Hf₂Ti₅C₂N₅ (C2/m) | optB88-vdW | density of states N(E) averaged over approximately E_F ± 0.4 eV: 0.343 states/eV per atom
TiWSi₂(1 0 0) slab (Pmn2₁), 4.0 Å thin film | r2SCAN | work function φ: 4.57 eV
Cd₆MgTe₇ (R3m) | HSE06 | calculated widest DOS gap near the Fermi level E_F: 1.655 eV | calculated highest occupied to lowest unoccupied eigenvalue gap: 1.655 eV
Al₅Ni₂TaTi₂(1 0 0) slab (P4/mbm), 17.2 Å thin film | HSE06 | density of states N(E) averaged over approximately E_F ± 0.2 eV: 0.379 states/eV per atom
PtCoSi₂ (P2₁) | MACE-MPA-0 (machine-learned potential) (remark: without LO-TO splitting) | top zone-centre optical mode: 341 1/cm
Y₂GeCl₂ (R-3m) | vdW-DF (remark: doubtful: the gap is so narrow that the bands may be inverted) | m_e*: 0.33 m0
dichromium boride(0 1 0) slab (Fddd), 3.6 Å thin film | PBEsol | surface energy: 3.79 J m-2
Ag₄PdCa₅(1 1 0) slab (P4/mmm), 7.6 Å thin film | PBEsol | density of states N(E) averaged over approximately E_F ± 0.2 eV: 0.570 states/eV per atom
Cu₂Ti(0 1 0) slab (Cmcm), 4.5 Å thin film | r2SCAN | work function φ: 4.59 eV
ordered Mg₀.₂Cd₀.₈S₀.₆Se₀.₄ (Cm), Bi_Cd defect (next to 4 Se), 1/12 substitution | HSE06 | calculated widest DOS gap near the Fermi level E_F: 1.001 eV | calculated highest occupied to lowest unoccupied eigenvalue gap: 0.546 eV | total spin moment m_s of the cell: 1 Bohr magnetons | largest local spin magnetic moment μ_spin: 0.329 Bohr magnetons
Li2O (Fm-3m), (110) surface, 4.9 Å film | SCAN | conduction band minimum below the vacuum level: 1.49 eV
Co₂Mn₃(0 0 1) slab (C2/c), 8.7 Å thin film | PBEsol+DMFT | largest long-lived d-shell local moment in the paramagnetic state: 3.512 Bohr magnetons | largest instantaneous d-shell magnetic moment: 3.677 Bohr magnetons
AlNiMnNb (F-43m) | PET-OMat-S (machine-learned potential) | V/N: 13.5 Å³/atom
Ag₈Cr (I4/mmm) | HSE06 | calculated band gap E_g: 0.00 eV
Cu₂SiSe₃(1 0 0) slab (Cmc2₁), 5.7 Å thin film | PBEsol | surface energy: 0.26 J m-2
SnSeTe (Pnma), Bi_Sn defect, 1/8 substitution | HSE06 | density of states N(E) averaged over approximately E_F ± 0.4 eV: 0.176 states/eV per atom